Formula, Symmetry, Case, Functional, Remark, Result
InGaS2, I222, -, LDA, -, calculated electronic band gap 0.00 eV
TiSSe, P-3m1, -, PBE+D3(BJ), -, C33 40.95 GPa; C44 5.88 GPa; ν (Hill average) 0.314
Ag2ClF, P4/mmm, -, r²SCAN, -, directionally averaged hole effective mass (harmonic mean) 0.641 m_e
WNb3S8, P-6m2, +2% (0001) biaxial strain, GFN1-xTB (tight binding), -, volume per atom 17.1 Å³ per atom
SnPtS4, C2/m, -, PBE, doubtful: it includes the strain energy of another functional's geometry, E_form -0.37 eV/atom
Co2NiC, I-42m, -, PBE, -, volume per atom 9.0 Å³ per atom
ZnPt2In3, R3m, -, PET-OMat-S (machine-learned potential), -, Voigt–Reuss–Hill shear modulus 15.00 GPa; VRH Young's modulus 42.60 GPa; C11 111.8 GPa; C12 78.11 GPa; C13 75.67 GPa; C33 112.1 GPa
La2YAl3O9, P-3m1, -, r2SCAN+D3(BJ)-ATM, -, directionally averaged hole effective mass (harmonic mean) 0.858 m_e; Voigt–Reuss–Hill shear modulus 145.8 GPa; VRH Young's modulus 357.7 GPa; C11 430.4 GPa; C12 121.2 GPa
BiInSb2Te6, -, "two-dimensional structure, ε_biax = +2.4% in plane", PBEsol, -, "E(ε) − E(0) 7.129 meV/atom; average in-plane stress σ_2D (+ tensile, − compressive) 1.593 N/m"
Nb2ZrCN2, I4/mmm, -, PET-OMat-S (machine-learned potential), -, Voigt–Reuss–Hill shear modulus 143.0 GPa; VRH Young's modulus 361.2 GPa; C11 441.7 GPa; C12 227.8 GPa; C13 115.8 GPa; C33 486.7 GPa
copper(I) aluminate (CuAlO2), P3m1, -, SevenNet-0 (machine-learned potential), -, C44 13.33 GPa
SnSi7, P-4m2, keeping the GeSi7 lattice, PBE, -, Voigt–Reuss–Hill shear modulus 54.32 GPa; VRH Young's modulus 138.5 GPa; C11 185.8 GPa; C12 47.08 GPa; C13 75.51 GPa